DFT results

1. Y2Si3Al3 (space group Pmmm), lattice fixed to that of Y2Ga3Al3: HSE12s calculated VBM–CBM gap 0.00 eV